HSE06 ΔSCF on r²SCAN+rVV10 geometries predicts that a C atom (in C4H9S; bonded to 2 H and 2 C; 2.7 Å above the adsorbate-free surface's top heavy atom) of reacted BuSH (split into C4H9S (on Zr) and H (on O)) on bare, unpassivated ($\bar{1}$11) surface of the monoclinic polymorph of ZrO$_2$ (surface concentration Γ = 0.75 nm⁻²) (remark: its lab check passed, but had no case like this; other products may be lower) has a core-level C 1s binding energy (from the vacuum level of the adsorbate-free surface, calibrated to one measured line) of 289.74 eV. PBEsol ΔSCF on r²SCAN+rVV10 geometries gives a C atom (in C8H21N2Si; bonded to 2 H, N and C; C-N 1.46 Å, C-C 1.52 Å; one of 2 alike) of reacted SiH2(NEt2)2 (split into C8H21N2Si (on W) and H (on W)) on clean W(110) (surface concentration Γ = 0.67 nm⁻²) (remark: its lab check passed, but had no case like this; other products may be lower; the hole is probably overscreened in this small cell; a charge-transfer final state, so the main line may lie higher) a core-level C 1s binding energy (from the Fermi level, calibrated to one measured line) of 285.97 eV. PBEsol ΔSCF on r²SCAN+rVV10 geometries gives a C atom (bonded to 3 H and C; C-C 1.48 Å) of intact adsorbed acetylacetone (enol) on F-covered AlN(0001) (3 F per 4 topmost Al) (surface concentration Γ = 1.00 nm⁻²) (remark: its lab check passed, but had no case like this; the slab has an unscreened polarization field; the slab's own field lowers the top's lines by roughly 0.55 eV against the substrate's; a bond of the surface opens) a core-level C 1s binding energy (from the vacuum level of the adsorbate-free surface, calibrated to one measured line) of 291.25 eV. r²SCAN ΔSCF on r²SCAN+rVV10 geometries gives a C atom (bonded to H and 2 C, and to Rh of the surface; one of 3 alike) of intact adsorbed Ru(EtCp)2 on bare Rh(111) (coverage 1.01 per nm²) (remark: its lab check passed, but had no case like this; partly dissociated, with a bond stretched by over 18%) a core-level C 1s binding energy (from the Fermi level, calibrated to one measured line) of 284.13 eV. PBEsol ΔSCF on r²SCAN+rVV10 geometries predicts that a C atom (bonded to 3 H and C; 0.6 Å above the adsorbate-free surface's top heavy atom; one of 2 alike) of intact adsorbed AlEt3 on amorphous HfO$_2$ with 6.7 F atoms/nm² (surface concentration Γ = 0.84 nm⁻²) (remark: its lab check passed, but had no case like this; one small patch, and a learned potential made the glass; the surface is metastable, as it has a lower form) has a core-level C 1s binding energy (from the vacuum level of the adsorbate-free surface, calibrated to one measured line) of 289.87 eV. r²SCAN ΔSCF on r²SCAN+rVV10 geometries predicts that a C atom (bonded to H and 2 N; C-N 1.33 to 1.35 Å) of intact adsorbed 1,2,4-triazole on clean Co(0001) (surface concentration Γ = 1.19 nm⁻²) (remark: its lab check passed, but had no case like this) has a core-level C 1s binding energy (from the Fermi level, calibrated to one measured line) of 285.85 eV. RPBE ΔSCF on r²SCAN+rVV10 geometries predicts that a C atom (in C6H7; bonded to 3 C, and to Ni of the surface) of reacted Pt(MeCp)Me3 (split into C2H6Pt (on Ni and Si), C6H7 (on Ni and Si) and CH3 (on Si)) on clean NiSi(010) slab (Miller indices referred to the Pnma cell with b shortest) (surface concentration Γ = 0.89 nm⁻²) (remark: its lab check passed, but had no case like this; the thin slab distorts; the surface is metastable, as it has a lower form; other products may be lower) has a core-level C 1s binding energy (from the Fermi level, calibrated to one measured line) of 284.52 eV. HSE06 ΔSCF on r²SCAN+rVV10 geometries gives a C atom (in C2H5S; bonded to 2 H, C and S) of reacted EtSH (split into C2H5S (on Al) and H (on O)) on clean amorphous Al$_2$O$_3$ (surface concentration Γ = 0.90 nm⁻²) (remark: its lab check passed, but had no case like this; one small patch, and a learned potential made the glass; other products may be lower) a core-level C 1s binding energy (from the vacuum level of the adsorbate-free surface, calibrated to one measured line) of 290.36 eV. RPBE ΔSCF on r²SCAN+rVV10 geometries gives a C atom (bonded to H, N and 2 C; one of 2 alike) of intact adsorbed SiH3(NiPr2) on clean (001)-oriented C54 TiSi$_2$ surface (surface concentration Γ = 0.64 nm⁻²) (remark: its lab check passed, but had no case like this; the thin slab distorts; the surface is metastable, as it has a lower form; a bond of the surface opens; the hole is probably overscreened in this small cell; a charge-transfer final state, so the main line may lie higher) a core-level C 1s binding energy (from the Fermi level, calibrated to one measured line) of 286.14 eV. PBEsol ΔSCF on r²SCAN+rVV10 geometries predicts that a C atom (bonded to H, 2 C and Ru; one of 5 alike) of intact adsorbed RuCpEt(CO)2 on clean Cu(111) (surface concentration Γ = 1.14 nm⁻²) (remark: its lab check passed, but had no case like this; a charge-transfer final state, so the main line may lie higher) has a core-level C 1s binding energy (from the Fermi level, calibrated to one measured line) of 285.31 eV. HSE06 ΔSCF on r²SCAN+rVV10 geometries gives a C atom (in C10H10O3Y; bonded to H, O and 2 C; one of 2 alike) of the adsorbed product of the step O-Y(C5H5)2* + O3 → O-Y(C5H5)(C5H5O3)* (earlier: YCp3 binds at O-H and loses Cp as CpH) on α-cristobalite SiO$_2$(101) surface with 4.9 single silanol groups per nm² (surface concentration Γ = 0.61 nm⁻²) (remark: its lab check passed, but had no case like this; the product may have lower forms) a core-level C 1s binding energy (from the vacuum level of the adsorbate-free surface, calibrated to one measured line) of 291.85 eV. r²SCAN ΔSCF on r²SCAN+rVV10 geometries predicts that a C atom (in C2H6In; bonded to 3 H and In; one of 2 alike) of the adsorbed product of the step O-H* + InMe3 → O-InMe2* + CH4 on OH/H-terminated Si$_{0.5}$Ge$_{0.5}$(100) (OH on Si and H on Ge of each dimer, alternating sides along the row) (surface concentration Γ = 0.82 nm⁻²) (remark: its lab check passed, but had no case like this; one random arrangement of the alloy; the product may have lower forms) has a core-level C 1s binding energy (from the vacuum level of the adsorbate-free surface, calibrated to one measured line) of 288.53 eV. r²SCAN ΔSCF on r²SCAN+rVV10 geometries predicts that a C atom (in C6H19N3OTa; bonded to 3 H and N; one of 6 alike) of the adsorbed product of the step O-Ta(NMe2)4* + H2O → O-Ta(NMe2)3(OH)* + HNMe2 (earlier: Ta(NMe2)5 binds at O-H and loses NMe2 as HNMe2) on amorphous Ta2O5 with 4.7 OH per nm² (coverage 0.79 per nm²) (remark: its lab check passed, but had no case like this; one small patch, and a learned potential made the glass; the surface is metastable, as it has a lower form; the product may have lower forms) has a core-level C 1s binding energy (from the vacuum level of the adsorbate-free surface, calibrated to one measured line) of 290.28 eV. r²SCAN ΔSCF on r²SCAN+rVV10 geometries gives a C atom (in C6H8Ru; bonded to 2 H and 2 C; one of 2 alike) of reacted (benzene)(1,3-cyclohexadiene)ruthenium (split into C6H8Ru (on O and Ru) and C6H6 (with no bond to the surface)) on 0.25 ML O(hcp)/Ru(0001)-(2×2) (surface concentration Γ = 0.99 nm⁻²) (remark: its lab check passed, but had no case like this; other products may be lower) a core-level C 1s binding energy (from the Fermi level, calibrated to one measured line) of 284.87 eV. PBEsol ΔSCF on r²SCAN+rVV10 geometries predicts that a C atom (in C8H21N2Si; bonded to 2 H, C and N; one of 4 alike) of reacted SiH2(NEt2)2 (split into C8H21N2Si (on N and Si) and H (on Si)) on bare (0001)-oriented β-Si$_3$N$_4$ surface (surface concentration Γ = 0.67 nm⁻²) (remark: its lab check passed, but had no case like this; the surface is metastable, as it has a lower form; other products may be lower) has a core-level C 1s binding energy (from the vacuum level of the adsorbate-free surface, calibrated to one measured line) of 291.76 eV. HSE06 ΔSCF on r²SCAN+rVV10 geometries gives a C atom (in CH3; bonded to 3 H, and to P of the surface) of reacted InMe3 (split into C2H6In (on In and P) and CH3 (on P)) on bare InP(110) (coverage 0.68 per nm²) (remark: its lab check passed, but had no case like this; other products may be lower) a core-level C 1s binding energy (from the vacuum level of the adsorbate-free surface, calibrated to one measured line) of 289.56 eV. r²SCAN ΔSCF on r²SCAN+rVV10 geometries predicts that a C atom (in C2H5; bonded to 2 H and C, and to Ge of the surface) of the adsorbed product of the step Ge-H* + ZnEt2 → Ge-Et* + ZnHEt on Ge(100)-(2×1), with one H on each dimer atom (coverage 0.78 per nm²) (remark: the product may have lower forms) has a core-level C 1s binding energy (from the vacuum level of the adsorbate-free surface, calibrated to one measured line) of 288.73 eV. r²SCAN ΔSCF on r²SCAN+rVV10 geometries predicts that a C atom (bonded to 2 H, C and Al; one of 3 alike) of intact adsorbed AlEt3 on F–Si(100)(2×1) with one Si–F bond per dimer atom (surface concentration Γ = 0.85 nm⁻²) (remark: its lab check passed, but had no case like this; at best metastable, as a reacted form is lower) has a core-level C 1s binding energy (from the vacuum level of the adsorbate-free surface, calibrated to one measured line) of 288.27 eV. r²SCAN ΔSCF on r²SCAN+rVV10 geometries predicts that a C atom (in C5O5W; bonded to O and W; C-O 1.14 Å, C-W 2.05 Å) of the adsorbed product of the step W(CO)6 → W(CO)5* + CO* on bare Pt(111) (coverage 0.94 per nm²) (remark: its lab check passed, but had no case like this; the program warned about the relaxation's electronic state; the product may have lower forms) has a core-level C 1s binding energy (from the Fermi level, calibrated to one measured line) of 285.62 eV. HSE06 ΔSCF on r²SCAN+rVV10 geometries predicts that a C atom (in C4H10AlO; bonded to 3 H and C, and to Cu of the surface) of reacted AlMe2(OiPr) (split into C4H10AlO (on Cu and O) and CH3 (on O)) on bare Cu2O(111) (coverage 0.81 per nm²) (remark: its lab check passed, but had no case like this; another termination may be more stable; the surface is metastable, as it has a lower form; includes a rearrangement of the slab; other products may be lower) has a core-level C 1s binding energy (from the vacuum level of the adsorbate-free surface, calibrated to one measured line) of 290.52 eV. HSE06 ΔSCF on r²SCAN+rVV10 geometries predicts that a C atom (in C7H11NZr; bonded to 3 H and N; one of 2 alike) of the adsorbed product of the step O-H* + O-Zr(C5H5)(NMe2)2* → (O)2Zr(C5H5)(NMe2)* + HNMe2 (earlier: ZrCp(NMe2)3 binds at O-H and loses NMe2 as HNMe2) on (0001) face of hexagonal-phase La$_2$O$_3$ after hydroxylation, with OH at an areal density of 10.0 nm⁻² (surface concentration Γ = 0.83 nm⁻²) (remark: its lab check passed, but had no case like this; one of several forms of this termination; the surface is metastable, as it has a lower form; the product may have lower forms; a little less sure, as it converged slowly) has a core-level C 1s binding energy (from the vacuum level of the adsorbate-free surface, calibrated to one measured line) of 289.05 eV. PBEsol ΔSCF on r²SCAN+rVV10 geometries predicts that a C atom (in C4H12NSi; bonded to 3 H and C; one of 3 alike) of the adsorbed product of the step SiH2(NHtBu)2 → SiH2(NHtBu)* + NHtBu* on clean (100)-oriented TiN surface (surface concentration Γ = 0.86 nm⁻²) (remark: its lab check passed, but had no case like this; the program warned about the relaxation's electronic state; the product may have lower forms; the hole is probably overscreened in this small cell) has a core-level C 1s binding energy (from the Fermi level, calibrated to one measured line) of 286.14 eV. PBEsol ΔSCF on r²SCAN+rVV10 geometries gives a C atom (in C2H2; bonded to H and C, and to 3 Ta of the surface; one of 2 alike) of reacted C2H4 (split into C2H2 (on Ta) and 2 × H (on Ta)) on clean Ta(110) (surface concentration Γ = 0.81 nm⁻²) (remark: other products may be lower) a core-level C 1s binding energy (from the Fermi level, calibrated to one measured line) of 283.65 eV. PBEsol ΔSCF on r²SCAN+rVV10 geometries predicts that a C atom (in C4H10O3P; bonded to 3 H and C) of reacted BuPO3H2 (split into C4H10O3P (on Mo) and H (on O)) on half-monolayer (2×1) phase of O in triply coordinated sites on Mo(110) (surface concentration Γ = 0.55 nm⁻²) (remark: its lab check passed, but had no case like this; other products may be lower; the hole is probably overscreened in this small cell) has a core-level C 1s binding energy (from the Fermi level, calibrated to one measured line) of 285.05 eV.